1. HfPt4Se9Te (P3m1, No. 156): HISS density of states within about 0.4 eV of the Fermi energy 0.062 states/eV per atom